DFT results

Formula  Theory  Remark  Interface spacing [angstrom]
Na (110) on AlN (10−10) (wurtzite type)  r2SCAN+rVV10  -  2.13
Cu (001) on LiTaO3 (11−20) (lithium niobate type)  r2SCAN+rVV10  -  1.67
Ag (001) on ZnO (10−10) (wurtzite type)  r2SCAN+rVV10  -  2.11
Fe (110) on HfC (110) (rock salt type)  r2SCAN+rVV10  -  1.90
Ir (111) on ThO2 (110) (fluorite type)  r2SCAN+rVV10  -  2.46
NiAl (110) on LaGaO3 (120) (orthorhombic perovskite type)  r2SCAN+rVV10  -  2.00
Ir (111) on Sb2O3 (100) (valentinite type)  r2SCAN+rVV10  -  2.40
Ru (0001) on Mo2N (100) (anti-anatase type)  r2SCAN+rVV10  -  2.18
Cu(001) on CuAlO2(01−12) (delafossite structure)  r2SCAN+rVV10  -  1.70
Sn (100) on LaInO3 (010) (orthorhombic perovskite type)  r2SCAN+rVV10  -  1.94
Ru (0001) on BaWO4 (001) (scheelite type)  r2SCAN+rVV10  -  1.67
Y (0001) on C (110) (diamond structure)  r2SCAN+rVV10  -  1.86
NiAl (110) on HfO2 (210) (polar orthorhombic hafnia structure)  r2SCAN+rVV10  -  1.86
Co (0001) on NbN (110) (rock salt type)  r2SCAN+rVV10  -  2.08
Cr (110) on BaO-terminated BaTiO3 (001) (cubic perovskite type)  r2SCAN+rVV10  the interface didn't stay intact  2.58
Na (110) on C (001) (diamond structure)  r2SCAN+rVV10  -  1.85
TiAl (101) on AlF3 (01−12) (rhombohedral trifluoride type)  r2SCAN+rVV10  -  1.60
Os (0001) on Sn-terminated CaSnO3 (010) (orthorhombic perovskite type)  r2SCAN+rVV10  -  2.01
Cu (111) on MoO3 (100) (molybdite type)  r2SCAN+rVV10  -  1.62
Ag(001) on HfSiO4(100) (zircon structure)  r2SCAN+rVV10  -  2.11
Ba(110) on ZrO2(001) (tetragonal zirconia structure)  r2SCAN+rVV10  -  2.04
Ag(001) on YPO4(100) (zircon structure)  r2SCAN+rVV10  -  2.18
TiAl (101) on Ta-terminated Ta2N (10−11) (ε-Fe2N type)  r2SCAN+rVV10  -  1.61
Ba (110) on Ta-terminated TaN (10−12) (tungsten carbide structure)  r2SCAN+rVV10  -  2.50
Pt (111) on NaCl (001) (rock salt type)  r2SCAN+rVV10  -  2.72
Cr (110) on LaInO3 (001) (orthorhombic perovskite type)  r2SCAN+rVV10  -  1.17
Nb(110) on Si3N4(10−10) (α-silicon nitride structure)  r2SCAN+rVV10  -  1.91
CoAl (110) on SrO (001) (rock salt type)  r2SCAN+rVV10  -  2.68
Sn (100) on ZnGa2O4 (001) (spinel type)  r2SCAN+rVV10  -  2.08
Pd (111) on HfO2 (001) (baddeleyite structure)  r2SCAN+rVV10  -  1.67
Mo(110) on SiO2(101) (α-cristobalite structure)  r2SCAN+rVV10  -  2.33
Pt(111) on NaTaO3(120) (orthorhombic perovskite structure)  r2SCAN+rVV10  -  1.87